DFT results

Within BLYP, Ni<sub>2</sub>La<sub>2</sub>I (P-6m2, No. 187) (remark: doubtful: it includes the strain energy of another functional's geometry) is found to have a formation energy of -0.75 eV/atom.
ThCr2Si2-type Co<sub>2</sub>LaP<sub>2</sub> was studied in vdW-DF-C09, where its formation energy equals -1.04 eV/atom.